Formula, Method, Remark, Result
(22-43) twin boundary of WC-structured MoP, r²SCAN, not checked against measurements, separation energy per unit area with respect to the crystal's relaxed free surfaces 2.71 J/m2; Griffith work of fracture of the perfect crystal on the boundary planes 4.65 J/m2
Σ57 [-111](871) symmetric tilt GB in body-centered cubic tungsten, r²SCAN, not checked against measurements, separation energy per unit area with respect to the crystal's relaxed free surfaces 5.29 J/m2; Griffith work of fracture of the perfect crystal on the boundary planes 7.34 J/m2
Σ41 (540)[001] symmetric tilt grain boundary in fcc Au, r²SCAN, not checked against measurements; may depend on the cell's size, separation energy per unit area with respect to the crystal's relaxed free surfaces 1.97 J/m2
the Σ13 (431)[-111] symmetric tilt grain boundary in diamond-cubic Ge, r²SCAN, not checked against measurements, separation energy per unit area with respect to the crystal's relaxed free surfaces 1.86 J/m2; Griffith work of fracture of the perfect crystal on the boundary planes 2.37 J/m2
Sigma 3 (22-1)/(001)[1-10] asymmetrical tilt GB in TaC with the NaCl structure, r²SCAN, not checked against measurements, separation energy per unit area with respect to the crystal's relaxed free surfaces 3.36 J/m2; Griffith work of fracture of the perfect crystal on the boundary planes 5.37 J/m2
(21-31) twin boundary of WC-structured TaN, r²SCAN, not checked against measurements, separation energy per unit area with respect to the crystal's relaxed free surfaces 3.83 J/m2; Griffith work of fracture of the perfect crystal on the boundary planes 6.72 J/m2
Σ33 (225)[1-10] symmetric tilt grain boundary in diamond-cubic Si, r²SCAN, not checked against measurements, separation energy per unit area with respect to the crystal's relaxed free surfaces 2.63 J/m2; Griffith work of fracture of the perfect crystal on the boundary planes 3.41 J/m2
Σ41 (443)[1-10] symmetric tilt grain boundary in fcc Al, r²SCAN, not checked against measurements, separation energy per unit area with respect to the crystal's relaxed free surfaces 1.48 J/m2; Griffith work of fracture of the perfect crystal on the boundary planes 1.98 J/m2
Σ9 (111)/(-1-15)[1-10] asymmetric tilt grain boundary in diamond-cubic C, r²SCAN, not checked against measurements; the boundary was relaxed in a higher electronic state, separation energy per unit area with respect to the crystal's relaxed free surfaces 8.85 J/m2
(-131) twin boundary in m-HfO2, r²SCAN, not checked against measurements, separation energy per unit area with respect to the crystal's relaxed free surfaces 2.98 J/m2; Griffith work of fracture of the perfect crystal on the boundary planes 4.34 J/m2
the Σ3 (11-1)/(-1-15)[1-10] asymmetric tilt grain boundary in rock-salt TiN, r²SCAN, not checked against measurements; a lower structure may exist, separation energy per unit area with respect to the crystal's relaxed free surfaces 3.31 J/m2
[1-210](30-37) STGB of hcp Ru, r²SCAN, not checked against measurements, separation energy per unit area with respect to the crystal's relaxed free surfaces 5.19 J/m2; Griffith work of fracture of the perfect crystal on the boundary planes 6.77 J/m2
(112) twin domain boundary in β-Ga2O3, r²SCAN, not checked against measurements, separation energy per unit area with respect to the crystal's relaxed free surfaces 2.04 J/m2; Griffith work of fracture of the perfect crystal on the boundary planes 3.44 J/m2
Σ27 (552)[1-10] symmetric tilt grain boundary in bcc Nb, r²SCAN, not checked against measurements, separation energy per unit area with respect to the crystal's relaxed free surfaces 3.65 J/m2; Griffith work of fracture of the perfect crystal on the boundary planes 4.87 J/m2
(31-44) TB in h.c.p. Zr, r²SCAN, not checked against measurements; r2SCAN puts another bulk phase lower; a lower structure may exist; may depend on the cell's size; the boundary is a wide layer, separation energy per unit area with respect to the crystal's relaxed free surfaces 2.94 J/m2
(-201) twin boundary in m-ZrO2, r²SCAN, not checked against measurements, separation energy per unit area with respect to the crystal's relaxed free surfaces 1.84 J/m2; Griffith work of fracture of the perfect crystal on the boundary planes 3.31 J/m2
the Σ51 (551)[1-10] symmetric tilt grain boundary in fcc Ag, r²SCAN, not checked against measurements, separation energy per unit area with respect to the crystal's relaxed free surfaces 1.67 J/m2; Griffith work of fracture of the perfect crystal on the boundary planes 2.13 J/m2
boundary of a (50-52) twin in WC (structure type WC), r²SCAN, not checked against measurements, separation energy per unit area with respect to the crystal's relaxed free surfaces 4.33 J/m2; Griffith work of fracture of the perfect crystal on the boundary planes 7.93 J/m2
"CSL Σ3 asymmetric tilt grain boundary (44-5)/(-2-27), common axis [1-10], in fcc rhodium", r²SCAN, not checked against measurements, separation energy per unit area with respect to the crystal's relaxed free surfaces 3.86 J/m2; Griffith work of fracture of the perfect crystal on the boundary planes 5.12 J/m2
the Σ5 (210)[001] symmetric tilt grain boundary in rutile SnO2, r²SCAN, not checked against measurements; may depend on the cell's size, separation energy per unit area with respect to the crystal's relaxed free surfaces 1.73 J/m2
Σ29 (520)[001] symmetric tilt grain boundary in fluorite CoSi2, r²SCAN, not checked against measurements; may include another fault beside the boundary; a lower structure may exist, separation energy per unit area with respect to the crystal's relaxed free surfaces 3.39 J/m2